Task: estimate the PBE result for Mn2NiAuSb2 (R3m, rhombohedral) (under biaxial strain of -1% in the (0001) plane).
Answer: strain normal to the (0001) plane 0.975 %

Task: estimate the PET-OMat-S (machine-learned potential) result for AgCuAl3 (P3m1, trigonal).
Answer: lowest optical phonon at the zone centre (negative if imaginary) 86.72 cm⁻¹

Q: What does LDA give for NiPtF6 (R-3, rhombohedral) (under biaxial strain of -0.75% in the (0001) plane) (remark: doubtful)?
A: The electron effective mass is 6.07 m_e.

Task: estimate the LDA result for a 2D form of Hg3AsSe4I (isotropic in-plane strain of +0.5%).
Answer: energy relative to the unstrained cell 0.284 meV/atom and mean in-plane stress, positive in tension 0.150 N/m

Q: What does r2SCAN give for NiTiF6 (Fm-3m)?
A: The largest spin moment on one atom is 1.806 μB.

Q: What does PET-MAD-S 1.6 (machine-learned potential) give for PdAu2Ag2Sb (P-4m2, tetragonal) (remark: without LO-TO splitting)?
A: The highest zone-center phonon is 161 cm-1.

Q: What does PBE give for Mn6ZnGeC2 (P4/mmm, tetragonal) (uniaxial strain ε = +0.5% along [001])?
A: The density of states within about 0.2 eV of the Fermi level is 0.726 states/eV per atom, the spin polarisation near the Fermi level is -38.14 % and the largest spin moment on one atom is 1.544 μB.

Task: estimate the PBEsol result for Li3N (P6/mmm) (-0.5% biaxial strain in the (0001) plane).
Answer: lowest optical phonon at the zone centre (negative if imaginary) -104.9 cm⁻¹

Task: estimate the MACE-MPA-0 (machine-learned potential) result for Mg7MnAs4 (P-42m, tetragonal).
Answer: lowest optical phonon at the zone centre (negative if imaginary) -62.16 cm⁻¹

Task: estimate the WC result for Ta8C5 (R-3m) (remark: doubtful: it includes the strain energy of another functional's geometry).
Answer: formation energy -0.64 eV/atom

Q: What does r2SCAN give for SiGe2 (P3m1, trigonal)?
A: The volume is 21.9 Å³/atom.

Task: estimate the HSEsol result for Cu2InScO4 (P-3m1).
Answer: calculated band gap 2.06 eV

Q: What does SevenNet-l3i5 (machine-learned potential) give for Sr3CrN3 (P63/m) (+3% uniaxial strain along [0001])?
A: The energy relative to the unstrained cell is 0.858 meV/atom and the uniaxial stress, positive in tension is 0.492 GPa.

Q: What does PBE give for rock-salt ytterbium monosulfide (remark: 4f levels left out)?
A: The hole mass (harmonic mean over directions) is 0.425 m_e.

Task: estimate the PBE result for In2PAs (R3m, rhombohedral) (under biaxial strain of +1.2% in the (11-20) plane).
Answer: energy relative to the unstrained cell 2.541 meV/atom and mean in-plane stress, positive in tension 1.237 GPa

Q: What does HSE06@PBE give for zirconium disulfide (P-3m1, trigonal)?
A: The calculated smallest direct gap is 2.575 eV.

Q: What does PBE+D3(BJ) give for 2H-tin disulfide?
A: The volume is 22.5 Å³/atom.

Task: estimate the LDA result for O1-nickel dioxide (under biaxial strain of +1% in the (0001) plane).
Answer: calculated band gap 0.63 eV

Task: estimate the MACE-MPA-0 (machine-learned potential) result for BaAl2SnO6 (R32, rhombohedral) (4.5 GPa).
Answer: volume 11.3 Å³/atom

Q: What does GW (G0W0 from PBE) give for GaY3N4 (P3m1, trigonal)?
A: The calculated smallest direct gap is 1.857 eV.

Q: What does SevenNet-0 (machine-learned potential) give for Mn2Fe2CoNi3 (P4mm, tetragonal) (5 GPa)?
A: The volume is 10.5 Å³/atom.

Q: What does PET-MAD-S 1.6 (machine-learned potential) give for GaAlNP (Pmm2)?
A: The volume is 15.1 Å³/atom.

Q: What does MS2 give for ScInAl2N4 (P1) (P1 order with 67% unlike pairs)?
A: The electron effective mass is 0.29 m_e.

Q: What does PBE give for Cu3Au-type ScPt3?
A: The density is 16.28 g/cm³, the mean distance to the nearest neighbour is 2.832 Å, the lattice constant a is 4.006 Å and the mean distance from the Sc site to its 12 nearest neighbours is 2.832 Å.
Measurements on it find a = 3.954 Å (Cu3Au type).